First-principles data

Q: What does hybrid DFT (HSE06) give for a pair made of substitutional Ga and substitutional Ga in Si-I (charge -1, spin 1/2, about D3d symmetry, nucleus: Si with 4 Si at 2.35 to 2.36 Å, 7.61 Å from the atom with the most spin, mean of 6 alike) (remark: the isotropic part lacks core polarization)?
A: The principal ²⁹Si hyperfine value (smallest in size) is -1.59 MHz, the principal ²⁹Si hyperfine value (middle in size) is -1.66 MHz and the principal ²⁹Si hyperfine value (largest in size) is -4.30 MHz.